Computed values

compound, symmetry, case, theory, remark, substitution energy [eV]
AuBiOS, Cmme, "Mg substituting for Bi, 1 in 8", MACE-MPA-0 (machine-learned potential), -, -2.3
Magnéli phase Ti6O11, P-1, "P substituting for O (site 1 of 11), 1 in 22", SevenNet-l3i5 (machine-learned potential), -, 5.7
Mg3Co4Si4, "I-43m, no. 217", "Zn-for-Mg substitution, 1-in-12 replacement", r2SCAN+SOC, -, 0.8
akimotoite (magnesium metasilicate), -, "Ir-for-Si substitution, 1-in-14 replacement", BLYP, doubtful: it includes the strain energy of another functional's geometry, 6.4
Hf3Ge2, "P4/mbm, no. 127", "Pt-for-Ge substitution, 1-in-12 replacement", DFT (PBEsol), -, 0.2
InSb-IV, Cmcm, "Mo substituting for In (site 1 of 2), 1 in 12", DFT-LDA, doubtful: it includes the strain energy of another functional's geometry, 2.5
Y4Zr3O12, P-1, "V substituting for Zr (site 2 of 2), 1 in 6", BEEF-vdW, doubtful: it includes the strain energy of another functional's geometry, 4.1
disilver hydrogen phosphate, "P3_112, no. 151", "Hg-for-Ag substitution (5-fold site), 1-in-6 replacement", r2SCAN+rVV10, -, 0.6
TaW3, "P4/mmm, no. 123", "Mo-for-W substitution (next to 8 W), 1-in-24 replacement", r2SCAN+D3(BJ)+SOC, doubtful: it includes the strain energy of another functional's geometry, 0.1
Ti8N4O, "P-4m2, no. 115", "C-for-N substitution (site 2 of 3), 1-in-8 replacement", DFT (PBEsol), -, 2.0
LaRhAl5, "P4/mmm, no. 123", "Ga-for-Al substitution (3-fold site), 1-in-20 replacement", DFT (PBEsol), -, 0.0
Hf3FePt12, P4/mmm, "Ta substituting for Hf (site 1 of 2), 1 in 6", r2SCAN meta-GGA, -, 1.8
Na4RuH6, "R-3c, no. 167", "Ir-for-Ru substitution, 1-in-4 replacement", HSE06 hybrid DFT, doubtful: it includes the strain energy of another functional's geometry, 0.7
Pd3Se4, "R-3m, no. 166", "S-for-Se substitution (site 1 of 2), 1-in-16 replacement", r2SCAN meta-GGA, doubtful: it includes the strain energy of another functional's geometry, 0.1
Ag6Al5, "Cm, no. 8", "Ge-for-Al substitution (next to 4 Ag and 8 Al), 1-in-15 replacement", PET-MAD-S 1.6 (machine-learned potential), -, 0.5
AgCuHgSiS4, I-4, "Cl substituting for S, 1 in 16", r2SCAN+D3(BJ), doubtful: it includes the strain energy of another functional's geometry, 0.5
Ba2Au4ZnGa3, "C222, no. 21", "Si-for-Ga substitution (4-fold site), 1-in-9 replacement", vdW-DF-cx, doubtful: it includes the strain energy of another functional's geometry, 0.1
Ni6AgS8, R-3, "Br substituting for S (next to 1 Ag and 3 Ni), 1 in 16", SOGGA, doubtful: it includes the strain energy of another functional's geometry, 0.3
Mg2NbIn, "P4/mmm, no. 123", "Zn-for-In substitution, 1-in-8 replacement", r2SCAN meta-GGA, -, 0.4
ScAu3O6, "P-1, no. 2", "Zn-for-Au substitution (site 1 of 3), 1-in-9 replacement", r2SCAN+rVV10, -, -1.5
MoSTe, "P6_3mc, no. 186", "P-for-S substitution, 1-in-8 replacement", MACE-MPA-0+D3(BJ) (machine-learned potential), -, 1.4
MgLa2MnC, "P4/mmm, no. 123", "Ge-for-C substitution, 1-in-6 replacement", DFT (PBEsol), -, 0.5
Cd2Zn6S5Te3, "P3m1, no. 156", "Al-for-Zn substitution (site 5 of 6), 1-in-18 replacement", r2SCAN meta-GGA, -, 0.9
AgInSe2, R-3m, "W substituting for In, 1 in 7", r2SCAN+rVV10+SOC, doubtful: it includes the strain energy of another functional's geometry, 2.4